Computed values

Compound	Symmetry	Case	Functional	Result
tetragonal CaPd4Ge2	P42/mnm, #136	(211) slab	RPBE	RPBE-calculated hydrogen adsorption energy ΔE_H* -0.26 eV; RPBE-calculated oxygen adsorption energy ΔE_O* -0.14 eV; difference in energy of adsorption (H minus O) at the GGA-RPBE level -0.11 eV
orthorhombic Fe2Pt3Al	Cmmm, #65	-	r2SCAN	ρ_calc 14.26 g/cm³; decomposition energy (negative if stable) 15 meV/atom; cohesion energy 5.58 eV/atom; total DOS at the Fermi energy 0.41 per eV per atom
triclinic Y6Bi17VO36	P1, #1	-	HSE06	theoretical smallest direct band-gap energy Eg,dir 2.55 eV
tetragonal Sr7Cu8TiO16	I4/mmm, #139	-	r²SCAN+U	volume 12.8 Å³ per atom